PBEsol ΔSCF on r2SCAN+rVV10 geometries run on Si(111) slab with every first-layer Si singly terminated by Cl, surface Si atom (bonded to Cl and 2 Si, and to O of the adsorbate; 1.8 Å below the adsorbate-free surface's top heavy atom) beside reacted H2O2 (split into H2O (with no bond to the surface) and O (on Si)), at a coverage of 0.87/nm² (remark: other products may be lower) finished: Si 2p3/2 BE (vs. E_vac of the adsorbate-free surface, one-point calibration to experiment) = 106.37 eV, Si 2p3/2 chemical shift referenced to the substrate's own Si 2p3/2 line = 1.24 eV
TASK on r2SCAN geometries run on F-43m InSb host with tellurium incorporated at 3.12% of the antimony lattice positions (4.5×10²⁰ cm⁻³), regular array of uncharged dopant atoms, r2SCAN+rVV10-optimized cell of the undoped host, spin-orbit effects omitted (remark: not checked against measurements; the sampled k-points may miss some valleys) finished: height of the Fermi level above the conduction band bottom in the undoped crystal with the same free-electron density and a uniform neutralising background = 0.991 eV
HSE run on 4H-SiC in P63mc, Ru on Si's site, 4H polytype, hexagonal (h) Si site, charge +1, 1 unpaired electron (remark: rough, as its electronic state depends on the k-points; the force constants are rough) finished: on-site force constant of Ru along the softest direction = 20.4 eV/Å², intermediate principal on-site spring constant k_mid of ruthenium = 21.2 eV/Å², on-site force constant of Ru along the stiffest direction = 29.0 eV/Å²
HSE06 at r2SCAN's lattice run on BN in F-43m, Be on B's site next to Si on B's site, charge 0, Cs symmetry, atom: the defect's Be, with 4 N as neighbours finished: Einstein frequency along the stiffest axis (all other atoms fixed) = 891 1/cm
GGA-PBEsol run on amorphous InGaZnO4 surface model (OH coverage = 6.9 nm⁻²), band of the wag of SiH2 bonded to N and O (one mode per cell) at the reacting site before the step O-SiH2(NHtBu)* + H2O → O-SiH2(OH)* + tBuNH2 (earlier: SiH2(NHtBu)2 binds at O-H and loses NHtBu as tBuNH2), slab model with a cell area of 1.2 nm² (remark: not checked against measurements; one small patch, and a learned potential made the glass) finished: surface-normal component of the infrared intensity per cell = 0.5 km/mol
r²SCAN run on zinc oxide in P6_3mc, hexagonal, Cd_Zn at the perfect basal screw dislocation, Burgers vector 1/3⟨11-20⟩, line along ⟨11-20⟩, core structure: shuffle set, in the middle of a six-membered ring, one defect per 12.9 Å of line finished: shortest interatomic distance to Cd at the core in charge state 0 = 2.19 Å, q_Löwdin(Cd) at the dislocation core, defect charge q = 0 = 1.42 e, distance of the lowest-energy site from the dislocation core centre, charge state 0 = 1.2 Å, Voronoi excess volume, before segregation, of its most favourable core site at charge 0 = -0.4 %
r²SCAN run on 2H-WSe2 in P63/mmc, N on Se's site next to Nb on W's site, 2H polytype, at the measured lattice, charge 0 (remark: such values missed their lab check, which had only other elements) finished: initial-state Se 3d core-level shift (CLS) in binding energy vs. pristine bulk, mean over 2 atoms 4.2 Å from the defect centre = -0.06 eV, W 4f EB(defective) − EB(pristine) in the initial-state picture for an atom 4.2 Å from the defect centre = -0.03 eV
ωB97M-V//r2SCAN+rVV10 run on fluorinated m-HfO2(-111), F areal density 18.3 × 10¹⁴ cm⁻², ligand transfer F* + SnCl2 → Cl* + SnFCl, which hands Cl to a top Hf atom (originally bonded to 5 F and 3 O), in-plane supercell area: 1.31 nm2 (remark: r2SCAN+rVV10 missed its lab check on barriers; a lower path may exist; the barrier may be largely the molecule's release from another site; the product has a lower form; the products lie above the transition state; the saddle covers only part of the step; the starting site has a lower form; the surface is metastable, as it has a lower form) finished: effective barrier including desorption, defined as the largest rise from any state to a later state = 3.59 eV
harmonic transition-state theory on optB88-vdW//rev-vdW-DF2 run on the reaction SiHCl3* → SiCl3* + H* on Si-terminated PtSi(011) (axes b < a < c) precovered with 6.3 Cl per nm², 1.58 nm² cell (remark: the same calculation in rev-vdW-DF2 missed its lab check on clean surfaces' barriers; the surface itself rearranges; may be too fast, as any rise to the separated fragments isn't counted) finished: lg(k_fwd/s⁻¹) at 200 °C = -3.7, lg(k_fwd/s⁻¹) at 300 °C = -1.1, lg(k_fwd/s⁻¹) at 400 °C = 0.8, log10(sr) at 300 °C, with sr the reactive sticking coefficient without blocking by the layer = -13.5
CCSD(T) with measured sublimation enthalpies run on reaction Ir(CH2CHCH2)(CO)3(g) + 17/2 O3(g) → Ir(s) + 3 CO2(g) + 3 CO(g) + 17/2 O2(g) + 5/2 H2O(g) finished: enthalpy change of the reaction at 298 K = -31.13 eV
PBEsol on HSE06 geometries run on monoclinic zirconium dioxide in P2_1/c, monoclinic, Al_Zr–H_i pair, charge -1, spin 1/2, about C1 symmetry, nucleus: Zr with 7 O at 2.07 to 2.32 Å, 3.32 Å from the atom with the most spin (remark: hardly checked against measurements for such a metal; this charge is never the stable one; the orbital term is left out, and may be large; the isotropic part lacks core polarization) finished: axial hyperfine parameter b of ⁹¹Zr (defined by A∥ = a + 2b) = -2.40 MHz
r2SCAN with half a core hole run on amorphous In-Ga oxide (In:Ga = 1:2), O atom (of a hydroxyl; neighbours In at 2.16 Å (which has 6 O), In at 2.20 Å (5 O), Ga at 2.26 Å (6 O); H at 0.989 Å; 0.99 Å from the defect) at interstitial H (charge +1; as a hydroxyl; nearest metals Ga at 2.3 Å, In at 2.5 Å, In at 2.5 Å, Ga at 2.7 Å and Ga at 2.9 Å), 1 eV broadening, energy scale calibrated to ZnO's measured peak (remark: not checked against measurements; a learned potential made the glass) finished: cross section at the 1st of 2 maxima in the O K-edge NEXAFS spectrum = 0.62 Mb, X-ray absorption cross-section σ at the 2nd of 2 O K-edge peaks = 1.42 Mb
r2SCAN ΔSCF on r2SCAN+rVV10 geometries run on β-Si3N4(0001) with 6.0 NH2 and 6.0 NH per nm², W atom (in C8H20N3W; bonded to 3 N, and to N of the surface) of the adsorbed product of the step N-W(NtBu)2(NMe2)* + NH3 → N-W(NtBu)2(NH2)* + HNMe2 (earlier: W(NtBu)2(NMe2)2 binds at N-H and loses NMe2 as HNMe2), coverage 0.67 per nm² (remark: not checked against measurements; the product may have lower forms; less sure for a transition metal in a compound) finished: core-level W 4f7/2 binding-energy shift (relative to W bonded to 4 N in gaseous W(NtBu)2(NMe2)2) = -0.67 eV, initial-state part of the W 4f7/2 shift (relative to W bonded to 4 N in gaseous W(NtBu)2(NMe2)2) = 0.05 eV, final-state (screening) part of the W 4f7/2 shift (relative to W bonded to 4 N in gaseous W(NtBu)2(NMe2)2) = -0.72 eV
r2SCAN+rVV10//rev-vdW-DF2 run on reaction Hf(CH3O)(MeCp)(CH3)* → Hf(CH3O)(CH3)* + (MeCp)* on Si-terminated HfSi(210) (axes b < c < a) (remark: this method puts whole depositions too far uphill) finished: energy change of the surface reaction, each species adsorbed on its own = 1.24 eV
transition-state theory on rev-vdW-DF2//r2SCAN+rVV10 run on hydrogen-passivated germanium (110) surface outside the reaction site, reaction SiH2CH3* + H* → SiH2* + CH4(g) (elimination from an adsorbed fragment; the group's CH3 leaves with the other site's H) at two bonded surface atoms (Ge-SiH2CH3 and Ge-H), 1.36 nm² simulation cell (remark: not checked against measurements) finished: log10(k/s⁻¹) from the start of the reaction path at 300 °C = -6.9, log10(k/s⁻¹) from the start of the reaction path at 400 °C = -3.9, log10(k/s⁻¹) from the start of the reaction path at 500 °C = -1.7
rev-vdW-DF2//r2SCAN+rVV10 run on bixbyite-structure In2O3(111) surface hydroxylated with 3.4 bridge-bonded OH per nm², reaction O-H* + InMe2(dmp) → O-InMe(dmp)* + CH4 (first ligand exchange; dmp = 3-dimethylaminopropyl), 1.78 nm² simulation cell (remark: not checked against measurements) finished: reaction energy with both reactants and products at infinite separation = -1.54 eV, reaction energy from separated reactants to separated products, best site found = -1.82 eV, reaction energy from separated reactants to adsorbed products, before desorption = -1.74 eV, desorption energy of the gas-phase product = 0.20 eV
HSE06-D3(BJ)//r2SCAN+rVV10 with a ωB97M-V cluster correction run on α-cristobalite SiO2(101) surface with 4.9 single silanols/nm², etch step (*O)2(*S)SiF + HF(g) + NH3(g) → (*O)2SiF2 + *SH + NH3(g) (HF breaking the Si-S back bond, with NH3 as the proton's relay; S in place of one of the site's O neighbours), lateral cell size: 1.63 nm² (remark: not checked against measurements) finished: E_rxn (non-interacting products minus non-interacting reactants) = -0.13 eV, reaction energy from separated reactants to adsorbed products = -0.87 eV, desorption energy E_des of the volatile product = 0.75 eV
RPBE//r2SCAN+rVV10 run on amorphous Si2N2O terminated with 1.7 NH2, 3.4 OH and 3.4 NH groups per nm², etch step (*N)(*O)2SiF + H2O(g) → (*O)2SiF(OH) + *NH (H2O breaking the Si-N back bond), at the Si initially bonded to F (1.59 Å), O (1.62 Å), O (1.62 Å) and N (1.70 Å), breaking its 1.70 Å bond, 1.18 nm² cell (remark: r2SCAN+rVV10 missed its lab check on barriers; a lower path may exist; its edge-sharing tetrahedra may be unusually reactive; one patch of a glass that a learned potential made; one site of one small amorphous model; the path runs on past a lower adduct; the surface is metastable, as it has a lower form) finished: activation barrier relative to the adsorbed reactants = 1.72 eV, ETS (relative to separated reactants) = 1.28 eV, energy barrier for the reverse reaction, starting from an intermediate = 1.18 eV
harmonic transition-state theory on optB88-vdW//rev-vdW-DF2 run on Si3H8* → SiH3SiH2* + SiH3* on the (100) face of CoSi, Co/Si-terminated, with 1.3 iPr-amd nm⁻² preadsorbed, 1.56 nm² cell, iPr-amd: N,N'-diisopropylacetamidinate (remark: the same calculation in rev-vdW-DF2 missed its lab check on clean surfaces' barriers; an adsorbate has partly split; an adsorbed state may be short-lived; it may split as it lands) finished: lg(k_fwd/s⁻¹) at 200 °C = 9.0, lg(k_fwd/s⁻¹) at 300 °C = 9.6, lg(k_fwd/s⁻¹) at 400 °C = 10.1
r2SCAN ΔSCF run on amorphous In-Zn oxide (In:Zn = 2:1), In atom (with a share of the trapped electrons; neighbours O at 2.09, 2.20, 2.20 and 2.46 Å; nearest metal In at 3.13 Å; 1.71 Å from the defect) at an O vacancy (charge 0; the missing O was bonded to 3 In and 1 Zn; nearest metals In at 1.7 Å, In at 2.2 Å, Zn at 2.3 Å, In at 2.7 Å and Zn at 3.4 Å) (remark: not checked against measurements; a learned potential made the glass; it may ionize in a larger cell) finished: In 3d BE shift vs. mean In BE of the defect-free film = -0.71 eV
HSE run on (Al, Mo) co-doped monoclinic HfO2 (P21/c) with 6.25% Al and 3.12% Mo on the cation sites, stress-free, Hf29Al2MoO64 SQS supercell, one configuration (remark: not checked against measurements) finished: short lattice constant of the pseudocubic cell = 5.100 Å, pseudocubic lattice parameter bpc, with apc ≤ bpc ≤ cpc = 5.124 Å, longest edge of the pseudocubic cell = 5.313 Å
r2SCAN-D4//ωB97X-D3(BJ) run on gas-phase dissociative electron attachment e⁻ + NbF5(py) → NbF4(py)⁻ + F, py: pyridine (remark: not checked against measurements) finished: reaction threshold energy from thermochemistry at 0 K = 4.30 eV
HSE run on w-aluminum nitride, point defect Ti_Al, electrically neutral, paramagnetic with 1 unpaired e⁻ finished: on-site force constant of Ti along the softest direction = 13.8 eV/Å², intermediate principal on-site spring constant k_mid of titanium = 14.2 eV/Å², on-site force constant of Ti along the stiffest direction = 26.6 eV/Å²
r2SCAN+rVV10 run on 4-atom manganese cluster on the (111) surface of platinum, lowest-energy non-flat-lying structure finished: smallest Mn-Mn separation within the cluster = 2.67 Å, shortest distance to a surface Pt atom = 2.48 Å, overall charge state of the cluster from Bader charge analysis = 2.19 e, sum of the Hirshfeld spin moments of the cluster atoms = 9.6 Bohr magnetons, adhesion energy relative to the free cluster frozen in its supported geometry (positive = bound) = 10.62 eV